First-principles data

Ti3Au2In in P4/mmm was studied in HSE06 (remark: doubtful), where its total magnetic moment per atom equals 0.48 μB/atom. SnZnGe2O6 in R3 (ordered R3 structure with 29% unlike-atom pairs) was studied in GAM (remark: doubtful: it includes the strain energy of another functional's geometry), where its E_f equals -1.15 eV/atom.